Q: What does GLLB-SC give for Tl3SbTe3 [R3m]?
A: The directionally averaged hole effective mass (harmonic mean) is 0.814 mₑ.

Task: estimate the DFT (PBE) result for monoclinic Co4Ni4Si3Ge [Pm] (+1% strain applied along the [010] axis).
Answer: a-axis lattice constant 4.996 Å, unit-cell parameter b 3.769 Å, lattice constant c 7.075 Å, D_calc 7.820 g/cm³, nearest-neighbor distance averaged over all atoms 2.323 Å and shortest Si–neighbor distance in the first coordination shell 2.255 Å

Task: estimate the HSE06 hybrid DFT result for tetragonal LiBr2F [P4/mmm] (remark: doubtful: the step to a band edge, which was taken from another method's bands, may not hold here).
Answer: calculated E_g (direct) 1.347 eV

Q: What does r2SCAN+rVV10 give for monoclinic Re4S5Se3 [Pm] (remark: doubtful: it includes the strain energy of another functional's geometry)?
A: The formation energy is -0.41 eV/atom.

Q: What does HSE06 hybrid DFT give for monoclinic SnSiO4 [P2]?
A: The calculated band gap E_g is 4.00 eV.

Q: What does DFT (PBEsol) give for cubic PtZnSi [F-43m]?
A: The electronic DOS in a window of about ±0.2 eV centered on the Fermi energy is 0.386 states/eV per atom and the average Fermi velocity is 10.16 10⁵ m/s.

Q: What does MACE-MPA-0 (machine-learned potential) give for AgHg2GaO4 [P2/m] (remark: without LO-TO splitting)?
A: The highest phonon wavenumber at q = 0 (without LO–TO splitting) is 596 cm⁻¹.

Q: What does SevenNet-0+D3(BJ) (machine-learned potential) give for hexagonal MoSSe [P-6m2] (biaxial ε_∥ = +0.75%, (0001) plane)?
A: The softest optical mode frequency at q = 0 (negative if unstable) is 20.22 cm⁻¹.

Q: What does DFT (PBE) give for orthorhombic ZnCu [Pmma]?
A: The D_calc is 8.213 g/cm³, the nearest-neighbor distance averaged over all atoms is 2.566 Å, the a-axis lattice constant is 4.250 Å, the unit-cell parameter b is 2.844 Å, the lattice constant c is 4.314 Å and the average of the 12 shortest interatomic distances from the Cu site is 2.657 Å.
Measurements on ZnCu (zhanghengite, Pm-3m) find a density of 8.32 g/cm³ (calculated from X-ray cell).

Q: What does HSE06@PBE give for hexagonal SiO2 [P6222]?
A: The calculated band gap E_g is 7.53 eV.
When SiO2 (α-quartz, P3121) is measured, the band gap is 8.9 eV.

Q: What does PBE+D3(BJ) give for Cs2RbInF6 [Fm-3m] (-1.5% uniaxial strain along [111])?
A: The electron effective mass is 0.51 mₑ.

Task: estimate the HSE06 hybrid DFT result for tetragonal rutile SnO2.
Answer: calculated band gap E_g 2.65 eV
Experiment gives it a band gap of 3.7 eV (rutile).